First-principles data

DFT-r2SCAN gives RbEu(SeO$_4$)$_2$ (C2/m, No. 12) a Se–O nearest-neighbor distance of 1.61 Å, a Eu–O nearest-neighbor distance of 2.28 Å and a Rb–O nearest-neighbor distance of 2.99 Å. r2SCAN+U predicts that NaCr(CO$_3$)(SO$_4$) (P2$_1$, No. 4) has a 2p orbital population per O atom (occupied states) of 4.8 and a normalized first moment of the occupied O 2p projected density of states about the VBM of -3.55 eV. DFT-r2SCAN predicts that Hf2VNi (P4/mmm) has a V-site μ$_{spin}$ magnitude (incl. SOC) of 2.17 μB. r2SCAN+rVV10 gives BaCuSiTe$_3$ (Pc, No. 7) a modulus of rigidity (G) of 14.6 GPa, a Young's modulus E of 37.3 GPa, a lateral contraction ratio ν of 0.27, a mass density of 5.46 g/cm3, a hydrostatic bulk modulus of 27.2 GPa and a universal elastic anisotropy (A$_U$) of 0.61. Measurements on BaCuSiTe3 (monoclinic) find a density of 5.444 g/cm³ (from X-ray cell). r2SCAN+rVV10 gives C$_4$H$_{12}$Cu$_3$N$_{20}$ (P-1, No. 2) a calculated electronic band gap of 0.86 eV. DFT-r2SCAN predicts that LaYAg$_2$As$_4$ (P4mm, No. 99) has an Ag–As nearest-neighbor distance of 2.75 Å, an As–As nearest-neighbor distance of 2.84 Å, an Y–As nearest-neighbor distance of 2.99 Å and a La–As nearest-neighbor distance of 3.05 Å. DFT-r2SCAN gives HfCuZn (Immm) a Bader partial charge averaged over Hf sites of 1.37 e, a Bader partial charge averaged over Cu sites of -0.79 e and a Bader partial charge averaged over Zn sites of -0.58 e. r2SCAN shifted to the HSE06 gap gives Ga$_2$MoO$_4$(SeO$_3$)$_2$ (Pnma, No. 62) a refractive index in the long-wavelength limit of 1.94, a high-frequency relative permittivity of 3.76, an index of refraction n for 589 nm light of 1.98, an optical anisotropy Δn in the long-wavelength limit of 0.157, an optical birefringence at 589 nm of 0.170 and an Abbe number V$_d$ of 32. DFT-r2SCAN gives Ba$_3$RhPd (P2$_1$/m, No. 11) a stiffness matrix element C$_{44}$ of 12.1 GPa, a stiffness matrix element C$_{55}$ of 6.9 GPa, a stiffness matrix element C$_{66}$ of 10.3 GPa, a stiffness matrix element C$_{15}$ of -3.9 GPa, a stiffness matrix element C$_{25}$ of 1.3 GPa and a stiffness matrix element C$_{35}$ of -5.2 GPa. DFT-r2SCAN predicts that GaAlSn (P2$_1$/m, No. 11) has a real part of the relative permittivity at 633 nm of -42 and an imaginary part of the dielectric function at 633 nm of 27. DFT-HSE06 gives Co₂CuF₈Sr (No. 65) a calculated electronic band gap of 3.40 eV. DFT-HSE06 gives monoclinic hafnium oxide a calculated electronic band gap of 5.68 eV. Experiment gives HfO2 (P21/c) a band gap of 6.0 eV (monoclinic, approximate). DFT-r2SCAN gives Fe$_2$Co (Cmcm, No. 63) a color coordinate L* of 77, a redness (a*) of 0.00, a colour coordinate b* of 2 and a C*$_{ab}$ of 2. r2SCAN + spin-orbit coupling predicts that Na$_2$Se$_2$ (sodium diselenide) (P-62m, No. 189) has a valence-band spin splitting of 0.00 meV and a conduction-band spin splitting of 0.00 meV. DFT-r2SCAN gives Zn14GaAl (P4/mmm) a ΔH$_f$ of 0.04 eV/atom. DFT-r2SCAN predicts that Ti2Cu3 (P4/nmm) has a reflectance at a wavelength of 450 nm of 47 %, a reflectance at a wavelength of 550 nm of 55 %, a reflectance at a wavelength of 633 nm of 54 % and a reflectance at a wavelength of 650 nm of 54 %.